DFT results

With PBE+D3(BJ), we obtain for WSSe in P3m1 (+1.5% uniaxial strain along [11-20]) an electron band mass of 0.44 m_e.
With PBE, we obtain for tetragonal BST 50/50 in P4/mmm, No. 123 (+1.2% (100) biaxial strain) an electron band mass of 0.61 m_e.
With r²SCAN, we obtain for trigonal InN3ScY in P3m1, No. 156 (+3.6% shear, axes [11-20] and [0001]) (remark: doubtful) an electron band mass of 0.50 m_e.
With PBEsol, we obtain for In3GaO6 in R3 (-0.8% biaxial strain in the (0001) plane) an electron band mass of 0.17 m_e.
With PBE, we obtain for monoclinic GeN8Si4Zr in Pm, No. 6 (under biaxial strain of -3.6% in the (001) plane, other dimensions fixed) an electron band mass of 1.13 m_e.
With PBE, we obtain for rhombohedral Ag2NbO6Ta in R3, No. 146 an electron band mass of 0.84 m_e.
With LDA, we obtain for K2GeF6 in P-3m1 (-1.5% uniaxial strain along [0001]) an electron band mass of 0.67 m_e.
Calculations on rhombohedral zinc silicon nitride in R3m, No. 160 with GLLB-SC yield an electron band mass of 0.26 m_e.
Calculations on cotunnite (lead dichloride) with PBE yield an electron band mass of 1.09 m_e.
Calculations on half-Heusler CoSbZr with TASK yield an electron band mass of 1.82 m_e.
Calculations on orthorhombic ordered PbS0.75Se0.25 in Imm2, No. 44 with LDA (remark: doubtful) yield an electron band mass of 0.14 m_e.
Calculations on orthorhombic yttrium orthochromite in Pnma, No. 62 (+2% (100) biaxial strain) with PBE (remark: not the ground state; doubtful: the k-points may have missed a band edge, or a crossing of bands) yield an electron band mass of 2.47 m_e.
With PBE, we obtain for monoclinic HfO8SrTa2 in Cm, No. 8 (-1.5% (001) biaxial strain) an electron band mass of 0.91 m_e.
Calculations on rhombohedral ordered Mg0.5Zn0.5O in R-3m, No. 166 (+1% (0001) biaxial strain) with GLLB-SC yield an electron band mass of 0.32 m_e.
With mBJ, we obtain for cubic zirconium(IV) iodide in P-43m, No. 215 (-2% (001) biaxial strain) (remark: doubtful) an electron band mass of 2.34 m_e.
With PBE, we obtain for orthorhombic ordered Zr0.75Hf0.25O2 in Amm2, No. 38 (-2% uniaxial deformation along [100]) an electron band mass of 0.87 m_e.
As measured, SiO2 (amorphous) has an electron mass of 0.5 m_e (film, tunnelling effective mass, thermally grown thin oxide, Fowler-Nordheim tunnelling). With PBEsol, we obtain for hexagonal silicon dioxide in P6_222, No. 180 an electron band mass of 0.52 m_e.
With WC, we obtain for cubic strontium zirconium oxide (+2% (111) biaxial strain) an electron band mass of 0.47 m_e.
With TPSS, we obtain for triclinic HfIn8O16Si in P-1, No. 2 (at 6 GPa) an electron band mass of 0.24 m_e.
With WC, we obtain for ScInAl2N4 in P2/m (remark: doubtful) an electron band mass of 0.53 m_e.
With r²SCAN, we obtain for rhombohedral thallium bismuth disulfide in R-3m, No. 166 an electron band mass of 0.19 m_e.
With PBE+D3(BJ), we obtain for trigonal ordered GaSe0.25S0.75 in P3m1, No. 156 (+0.8% (0001) biaxial strain) an electron band mass of 0.17 m_e.
Calculations on Ag2La2Si3O10 in I4/mmm with PBEsol yield an electron band mass of 0.62 m_e.
With PBEsol, we obtain for orthorhombic O5SbTa in Amm2, No. 38 an electron band mass of 0.47 m_e.